Calculated properties

CCSD(T)//ωB97X-D3(BJ) run on the gas-phase dissociative electron attachment e⁻ + CuCl(NMe3) → Cu(NMe3) + Cl⁻ (remark: not checked against measurements) finished: 0 K thermochemical threshold energy = 1.58 eV
B2GP-PLYP-D3(BJ)//ωB97X-D3(BJ) run on gas-phase dissociative ionization e⁻ + Hf(GeH3)(NMe2)3 → Hf(NMe2)3 + GeH3⁺ + 2 e⁻ (remark: not checked against measurements) finished: 0 K thermochemical threshold energy = 11.21 eV